Computed values

Compound; Case; Theory; Remark; Segregation energy relative to a substitutional site in bulk Cu (negative = favorable segregation) [eV]
Ge at the Σ11 (113)[1-10] symmetric tilt grain boundary in fcc Cu; substituting for Cu 1.2 Å from the boundary plane, one solute atom per 0.85 nm²; r2SCAN; this method missed its lab check; -0.15